Computed values

Q: What does r2SCAN give for Cu on Ga's site in CuAu-I ordered InGaAs2 (P-4m2) (net spin 1 μB at charge -1 and 0 μB at charge -2) (remark: one charge would lose its carrier to a band; from an extrapolated curve; such barriers missed their lab check, and real ones can be far lower)?
A: The Eb,n (classical, CC diagram, q = -1 before capture) is 0.08 eV and the hole capture barrier Eb (classical, CCD, initial charge state q = -2) is 0.40 eV.

Task: estimate the optB88-vdW//rev-vdW-DF2 result for CH₂ on the COD-covered Ru(0001) surface (1.3 COD nm⁻²) (1.59 nm² cell, cod: 1,5-cyclooctadiene) (remark: the same calculation in rev-vdW-DF2 missed its lab check on clean surfaces; the clean surface's cell may differ in width).
Answer: E_ads − E_ads(clean surface), positive if weaker 0.04 eV

Q: What does r²SCAN with half a core hole give for the O atom (of those within 4 Å) whose 1s level changes most at an O vacancy (charge 0) in amorphous Ga-Zn oxide (Ga:Zn = 1:2) (remark: such values missed their lab check; a learned potential made the glass; some sites include a lasting rearrangement of the glass)?
A: The O K-edge absorption centroid shift relative to the same atom without the defect, averaged over the 5 sites coordinated by 1 Ga and 3 Zn is -0.14 eV and the O K-edge XAS centroid shift versus the same atom in the defect-free cell, averaged over 8 sites with 4 Zn neighbours is -0.08 eV.

Q: What does r²SCAN+rVV10//rev-vdW-DF2 give for adsorbed NH₃ on the mixed Ru/Si-terminated (110) surface of CsCl-type RuSi with a precoverage of 6.2 N atoms per nm² (A = 0.97 nm²) (remark: the same calculation in rev-vdW-DF2 missed its lab check on clean surfaces; the surface itself rearranges)?
A: The chemisorption or physisorption energy (negative if bound) is -1.53 eV and the E_ads − E_ads(clean surface), positive if weaker is -0.43 eV.

Task: estimate the DD-PBE0 on HSE06 geometries result for Ta at an interstitial site in alpha-alumina (charge +2, spin 1/2, about Ci symmetry, nucleus: Al with 6 O at 1.80 to 2.01 Å, 2.9 Å from the atom with the most spin, mean of 2 alike) (remark: this charge is never the stable one; the isotropic part lacks core polarization).
Answer: isotropic hyperfine parameter a for ²⁷Al 8.15 MHz and axial part b of the aluminum-27 hyperfine interaction (A∥ = A_iso + 2b) 0.57 MHz

Task: estimate the B3LYP-D4/C-PCM with no outer waters result for the aqueous [Sn(C₂O₄)(OH)]⁻ ion (distorted trigonal pyramidal, singlet, ligand bound by 2 carboxyl O; ligand, in any protonation state: oxalate).
Answer: Sn–O_carboxyl bond distance 2.234 angstrom and Sn–O distance to the hydroxido ligand 2.079 angstrom

Q: What does r²SCAN on HSE06 geometries give for a defect pair of H at an interstitial site and S substituting for O in alpha-quartz silica (charge 0, spin 1/2, about C1 symmetry, nucleus: O with 2 Si at 1.61 Å, 2.55 Å from the atom with the most spin) (remark: this charge is never the stable one)?
A: The ¹⁷O nuclear quadrupole coupling e²Qq/h is -5.22 MHz and the Voronoi atomic spin population ρ is 0.016 electrons.

Q: What does HISS give for interstitial O atom in the vicinity of the a-HfO₂/a-InGaZn₄O₇ interface (d = 1.6 Å from interface 2 into the a-HfO₂, bonded to 1 O (charge +2), bonded to 1 Hf, 1 In and 2 Zn (charge -2)) (remark: one site in one model; its depth differs with its charge; the same calculation in HSE06 missed its lab check)?
A: The defect effective U parameter centered on charge state +1 is 1.11 eV.

Q: What does r2SCAN give for a defect pair of Si substituting for In and C substituting for P in cubic indium phosphide (F-43m) (charge 0, C3v symmetry, local vibrational mode: the 3rd highest of 6 found about its light atoms, 2-fold degenerate) (remark: further local modes may be missing)?
A: The ¹²C→¹³C isotope shift of the harmonic frequency for the defect's C atom is -0.7 cm^-1 and the Δω_harm (²⁸Si→³⁰Si at defect Si) is -6.1 cm^-1.

Task: estimate the r2SCAN result for an Nb atom inserted into amorphous WSi₂ (relaxation started from the biggest holes in the network, averaged over sites) (remark: this method missed its lab check; a learned potential made the glass; some hops end in hardly any well; other atoms move most in some hops; single hops understate the barrier to diffusion).
Answer: single-hop diffusion barrier, easiest hop 1.52 eV and E_sol at the TS of the minimum-barrier hop (vs. bulk Nb) 0.72 eV

Q: What does RPBE//rev-vdW-DF2 give for HCOOH* → HCOO* + H* on Mo(321) precovered with 5.4 I/nm² (A = 1.11 nm²) (remark: any barrier to entering the layer is left out)?
A: The ETS relative to the gas-phase reactant is 0.85 eV.

Task: estimate the HISS result for a Ga vacancy near the interface of Al2O3 on In0.5Ga0.5As(110) (1.0 Å into the In0.5Ga0.5As from interface 1, the upper (110) face of In0.5Ga0.5As against Al2O3, at a site bonded to 3 As + 1 O) (remark: one site in one model; one charge is only metastable; includes a wider rearrangement of the stack; the carrier is trapped on other atoms nearby; not converged with the cell's size; the same calculation in HSE06 missed its lab check).
Answer: ε(-1/-2) − E_VBM, In₀.₅Ga₀.₅As 1.19 eV

Q: What does ωB97M-V//r²SCAN+rVV10 give for the reaction O-Si(SiCl3)Cl2* + H2O → O-Si(SiCl3)Cl(OH)* + HCl (co-reactant's ligand exchange; following O-H* + Si2Cl6 → O-Si(SiCl3)Cl2* + HCl; the grafted Si is bonded to one O of the surface; SiCl3 = trichlorosilyl) on OH-covered a-InGaZnO₄ with 6.9 OH nm⁻² (surface supercell of 1.16 nm²) (remark: r2SCAN+rVV10 missed its lab check on barriers; one patch of a glass that a learned potential made)?
A: The reaction barrier, largest energy increase from a minimum to a saddle is 0.88 eV and the TS energy vs. separated reactants is 0.02 eV.

Task: estimate the HSE06 on r²SCAN+rVV10 geometries result for tetragonal (P42/nmc) ZrO2 with Ca on 3.12% of the cation sites, compensating vacancies on 1.56% of the O sites and uncompensated vacancies on 3.12% of the O sites (stress-free, one quasi-random Zr31CaO61 cell) (remark: the same calculation in r2SCAN+rVV10 missed its lab check).
Answer: total energy difference with respect to the polar Pca2_1 polymorph 13.4 meV per formula unit

Task: estimate the r2SCAN result for Os migration by the vacancy mechanism in HfC (Fm-3m) (on Hf's site, paired with a vacancy of Hf) (remark: this method missed its lab check; a lower path may be missing).
Answer: activation energy of diffusion at a fixed vacancy concentration 3.94 eV

Q: What does r2SCAN give for a free-standing 1.31 nm thick (0001) film of TaSi2 (P6222) (6 atomic layers, 300 K, current along [11-20]) (remark: not checked against measurements)?
A: The width-normalised Sharvin conductance GSh/W is 8.99 G₀/nm, the area-normalized ballistic conductance is 0.531 ×10¹⁵ S/m², the ballistic G/A as a fraction of the bulk value is 1.42 and the conductivity relative to bulk at the same constant relaxation time is 1.11.

Q: What does ωB97M-V with measured sublimation enthalpies give for WO₂Cl₂(g) + 3 HCOOH(g) → W(s) + 3 CO₂(g) + 2 HCl(g) + 2 H₂O(g) (remark: this method missed its lab check)?
A: The 298 K reaction enthalpy is -0.47 eV.

Task: estimate the r2SCAN result for an O atom (bonded to 3 Ga; 3.86 Å from the defect) at interstitial H (charge +1; as a hydroxyl; nearest metals Ga at 2.3 Å, Ga at 2.6 Å, Ga at 2.7 Å, Ga at 2.7 Å and Ga at 2.9 Å) in amorphous Ga2O3 (remark: not checked against measurements; a learned potential made the glass; without the cell's charged background, about 0.2 eV higher per unit of positive charge; with the core hole its sign may differ).
Answer: initial-state O 1s binding energy relative to the average for oxygen in the defect-free film 0.16 eV and change in the atom's initial-state O 1s binding energy on introducing the defect 0.26 eV

Task: estimate the RPBE on rescaled rev-vdW-DF2 geometries result for a layer of atomic H on the Cu(100) surface (15.4 H atoms/nm²) (remark: the same calculation in rev-vdW-DF2 missed its lab check on pure metals).
Answer: average adsorption energy per H atom with respect to ½ H₂(g), negative for exothermic adsorption 0.12 eV

Q: What does G0W0 from r²SCAN + r²SCAN relaxation energies give for Ni at an interstitial site in α-quartz germanium dioxide (P3₁21) (remark: a lower state may be missing; less sure for a partly filled d or f shell; the host's gap may be too narrow; a doubtful quasiparticle; not converged with the cell's size; not checked against measurements)?
A: The (1+/0) donor level above the valence band is 5.96 eV.

Task: estimate the r2SCAN result for an O atom (bonded to 1 In, 2 Ga and 1 Zn; 3.08 Å from the defect) at interstitial H (charge +1; as a hydroxyl; nearest metals Ga at 2.3 Å, In at 2.6 Å, In at 2.8 Å, Ga at 3.1 Å and In at 3.2 Å) in non-crystalline In–Ga–Zn oxide with [In]:[Ga]:[Zn] = 2:1:1 (remark: such values missed their lab check; a learned potential made the glass; includes a lasting rearrangement of the glass).
Answer: ¹⁷O quadrupolar coupling constant C_Q -3.10 MHz and EFG tensor asymmetry 0.72

Q: What does HSE06 give for a regular Si-Si bond decorated with 2 H near the Si(001)/Si₄O₅N₂ interface (in the silicon, 1.0 Å away from interface 1) (remark: one site in one model; its rebonding leaves an atom further out short of a bond; the defect moves or rebonds away from this site)?
A: The net spin moment of the cell at charge +1 is 1 Bohr magnetons and the Hirshfeld spin on the main spin-bearing atom, Si, q = +1 is 0.49 Bohr magnetons.

Q: What does ωB97X-D3(BJ) give for the TS of the gas-phase ligand exchange Ta(CH₃)₃Cl₂ + SiH₃N(CH₃)₂ → Ta(N(CH₃)₂)(CH₃)₃Cl + SiH₃Cl (on the singlet potential energy surface)?
A: The r(Si–Cl) for the bond being formed is 2.14 angstrom and the Mayer bond order (MBO) of the Si–Cl bond being formed is 0.89.

Task: estimate the PBEsol result for adsorbed In cluster of size n = 4 on Pt(111) (prior to any reaction with the substrate) (remark: the same calculation in r2SCAN+rVV10 missed its lab check).
Answer: E_upright/heaped − E_flat 1.24 eV

Task: estimate the rev-vdW-DF2 with HSE06 band edges result for B at an interstitial site in rhombohedral bismuth selenide (μi = μi(pure element) for every species) (remark: a lower state may be missing; not checked against measurements).
Answer: midgap formation energy 0.98 eV and favored charge state for the Fermi level at the gap center 3 e

Task: estimate the TASK on r²SCAN+rVV10 geometries result for a short-circuited Pt(111)/Hf₀.₅Zr₀.₅O₂(111)/Pt(111) capacitor with the film in the ferroelectric Pca2_1 phase (6 cation planes thick, ordered alloy, fcc Pt strained to fit the film, abrupt single-domain model, polarization counted from cubic fluorite, with 1/2 N added for each outermost cation at its top interface, polarized away from the top interface) (remark: not checked against measurements; an electrode reconstructed).
Answer: out-of-plane electric field in the film (negative when opposite to the polarization) -3.4 MV/cm

Task: estimate the LAK on r²SCAN geometries result for a Zn atom (bonded to 4 O and 1 H; to 5 O without the defect; 1.93 Å from the defect) at an O vacancy holding two H (charge 0; as two H on metals; the missing O was bonded to 2 Ga and 2 Zn; nearest metals Zn at 1.9 Å, Ga at 2.0 Å, Ga at 2.1 Å, Zn at 2.4 Å and Zn at 3.4 Å) in non-crystalline In–Ga–Zn oxide with [In]:[Ga]:[Zn] = 1:3:2 (remark: such values missed their lab check; a learned potential made the glass).
Answer: ⁶⁷Zn quadrupolar coupling constant C_Q -13.3 MHz

Task: estimate the LDA result for a BaTiO₃–CaTiO₃ perovskite superlattice with (111) orientation (1 and 1 cation planes in turn, stress-free, space group R3, pseudocubic axes a ≤ b ≤ c, single domain at 0 K and fixed strain) (remark: the same calculation in r2SCAN+rVV10 missed its lab check; the cell is polar, so this may be a frozen ferroelectric's response).
Answer: orientationally averaged static dielectric constant 57.7, out-of-plane static dielectric constant 62.7, static relative permittivity along the a axis 57.7, static dielectric constant along b 57.7 and static dielectric constant along c 57.7

Q: What does r²SCAN+rVV10 with PBEsol's Born charges and ε∞ give for the perovskite compound GdScO₃ ((111) layer, +2% equibiaxial strain, P21/c monodomain, pc axes a ≤ b ≤ c, constant-strain conditions at 0 K) (remark: not checked against measurements)?
A: The orientationally averaged static dielectric constant is 25.2, the static dielectric constant εs normal to the film plane is 26.3, the static relative permittivity along the a axis is 23.1, the static dielectric constant along b is 23.1 and the static dielectric constant along c is 29.4.

Q: What does HSE06 give for interstitial W in galena (PbS) (Fm-3m) (remark: this charge state isn't settled)?
A: The minimum W–S interatomic distance in charge state +5 is 2.27 angstrom, the minimum W–S interatomic distance in charge state +4 is 2.30 angstrom, the minimum W–S interatomic distance in charge state +3 is 2.29 angstrom and the minimum W–S interatomic distance in charge state +1 is 2.29 angstrom.

Q: What does r2SCAN give for an In atom (bonded to 6 O; 3.88 Å from the defect) at an O vacancy holding one H (charge -1; as H on metal; the missing O was bonded to 3 Ga; nearest metals Ga at 1.7 Å, Ga at 1.7 Å, Ga at 1.7 Å, Ga at 3.5 Å and Ga at 3.7 Å) in amorphous In-Ga-Zn oxide (In:Ga:Zn = 1:4:1) (remark: such values missed their lab check, which had only other elements; a learned potential made the glass; metals trap two of the electrons, and in HSE06 such forms are almost never as stable as charge +1)?
A: The nuclear quadrupole interaction constant C_Q(¹¹⁵In) is 131 MHz and the EFG tensor asymmetry is 0.80.

Q: What does LAK on r²SCAN geometries give for F-43m GaP containing 3.9×10²⁰ cm⁻³ of Sn_Ga defects (1.56% of Ga sites) (periodic dopants in charge state q = 0, undoped lattice parameters from r2SCAN, w/o SOC) (remark: not checked against measurements)?
A: The calculated host Eg without dopants is 2.251 eV.